Computed values

1. LiBiP2O7 (P21): r²SCAN effective mass of conduction electrons along a direction inclined 7° to the reciprocal lattice vector a* 1.6 mₑ, effective mass of electrons along the crystallographic b axis 1.8 mₑ, electron m* at 7° relative to the c axis 3.5 mₑ
2. K3Y3PaS8 (No. 166): r2SCAN+rVV10 spin splitting between the valence band edges 2.29 eV, energy separation between the spin-up and spin-down conduction band minima 0.09 eV
3. Ba7Bi2SbO2 (I4/mmm): r2SCAN+rVV10 Ba 5p electron count per atom (filled states) 5.9, DOS-weighted average of E − E_F over occupied Ba 5p states -14.79 eV, Bi 6s electron count per atom (filled states) 1.8, DOS-weighted average of E − E_F over occupied Bi 6s states -10.78 eV, Bi 6p electron count per atom (filled states) 4.8, DOS-weighted average of E − E_F over occupied Bi 6p states -2.28 eV
4. Rb2HgNpCl6 (No. 148): r2SCAN+rVV10 shortest Np–Cl distance 2.61 Å, shortest Hg–Cl distance 3.34 Å, shortest Rb–Cl distance 3.34 Å
5. In6AsO12 (R-3): r²SCAN bulk resistivity times mean free path along the axis where the product is largest 114 ×10⁻¹⁶ Ω m², transport spin polarization P_t -99 %
6. V3Te2Se2 (C2/m): r²SCAN size of the spin moment per vanadium atom with spin-orbit interaction included 1.97 μB
7. C13H10ClN3O3 (No. 2): r2SCAN+rVV10 VB1–VB2 splitting 0.03 eV
8. Nb4SbS8 (P63/mmc): r²SCAN unscreened Drude plasma frequency ħω_p 1.98 eV, lowest of the three principal unscreened plasma energies 0.60 eV, lowest volume plasmon energy E_p 20.68 eV, solar absorptivity of the opaque material 64 %, visible light transmittance of a 10 nm film 37 %, hyperbolic bandwidth 0.19 eV
9. K2ZnHfO4 (No. 82): r²SCAN m_h* (ab plane) 2.1 mₑ
10. Sr(H2SO4)(HSO4)2 (P-1): r2SCAN+rVV10 electron m* at 27° relative to the a axis 0.54 mₑ, effective mass of electrons at an angle of 21° to [11−1] 0.55 mₑ, effective mass of electrons at an angle of 6° to [1−1−1] 0.58 mₑ
11. Sr2Ni2AsP (No. 187): r²SCAN shortest Ni–As distance 2.30 Å, shortest Ni–P distance 2.30 Å, shortest Sr–Ni distance 3.18 Å
12. K2Pu3O6 (No. 12): r2SCAN+U J_s 0.78 T
13. Hf6AlP2 (No. 189): r²SCAN ΔE_f -0.77 eV per atom
14. AgV2F11 (No. 140): r²SCAN average Bader charge of Ag 0.96 e, average Bader charge of V 2.62 e, average Bader charge of F -0.56 e
15. Ti3SbN (Cmcm): r²SCAN average atomic basin volume of titanium from Bader analysis 11.3 Å^3, average atomic basin volume of antimony from Bader analysis 28.3 Å^3, average atomic basin volume of nitrogen from Bader analysis 12.1 Å^3
16. SrAg2In2 (Pnma): r²SCAN V_zz at the Sr nucleus 1.08 ×10²¹ V/m², EFG asymmetry parameter η at the Sr site 0.43, size of the Sr NMR quadrupolar coupling C_Q 7.94 MHz, highest nuclear quadrupole resonance frequency of strontium 1.30 MHz